Computed values

Task: estimate the BEEF-vdW result for a Mg-on-Zn substitution (Mg(Zn)) (next to 4 Sc, 3 Zn and 4 Zr) in rhombohedral Sc2Zr3Zn2 (R3m, rhombohedral) (1 in every 8 substituted) (remark: doubtful: it includes the strain energy of another functional's geometry).
Answer: energy of substitution 0.7 eV

Task: estimate the DFT-PBEsol result for the (10-10) surface of Pt5Al (P-62m) (12.4 Å film).
Answer: surface formation energy 2.2 J/m2

Q: What does mBEEF give for a neutral Pd monovacancy (V(Pd)) in tetragonal Zr2Nb2Pd (I4/mmm, tetragonal) (periodic cell with 25 atoms)?
A: The average DOS within approximately ±0.4 eV of the Fermi level is 0.962 states/eV per atom.

Q: What does DFT (LDA) give for the (010) face of orthorhombic CaRhZn (Pnma, orthorhombic) (t_film = 6.6 Å)?
A: The vacuum work function is 2.7 eV.

Task: estimate the PET-OMAD-S (machine-learned potential) result for orthorhombic Ba2Y2Te3SeH2 (Fmmm, orthorhombic).
Answer: cell volume per atom 29 Å³ per atom

Task: estimate the DFT-HSE06 result for the (001) face of orthorhombic Ca2LaIr (Pnma, orthorhombic) (t_film = 9.8 Å).
Answer: vacuum work function 2.7 eV

Task: estimate the MS-B86bl result for a (100) film of CaAl2Te4 (ca. 12 Å thick, in the ordered crystal's own setting).
Answer: ionization potential 5.7 eV

Q: What does rev-vdW-DF2 give for monoclinic Ti2Te5Se (Pm, monoclinic)?
A: The cell volume per atom is 26 Å³ per atom.

Q: What does r²SCAN+rVV10 give for a neutral Cu vacancy in Cu2Al5 (R-3m) (49-atom cell, Al-rich)?
A: The formation energy is 0.7 eV.

Q: What does DFT-r2SCAN give for the (001) face of tetragonal Co2Cu2Al (I4/mmm, tetragonal) (t_film = 14.2 Å) (remark: doubtful: it includes the strain energy of another functional's geometry)?
A: The surface formation energy is 1.8 J/m2.

Q: What does WC give for the (110) face of cubic Sc2RhZn (Fm-3m, cubic) (t_film = 9.2 Å) (remark: doubtful: it includes the strain energy of another functional's geometry)?
A: The surface formation energy is 1.5 J/m2.

Task: estimate the DFT-r2SCAN result for Al substituting for Ge (site 2 of 2) in Pd2Ge (P31m) (1 in 9).
Answer: energy of substitution -0.8 eV